Calculated properties

We ran SCAN on Al3IrNbRu4Ti (Amm2) ((100)-plane biaxial strain: -2.25%) (remark: doubtful) and found that its density of states within about 0.2 eV of the Fermi energy is 0.360 states/eV per atom. When Au2PbPAs (Amm2) is calculated with DFT (LDA), the density of states within about 0.2 eV of the Fermi energy is 0.354 states/eV per atom.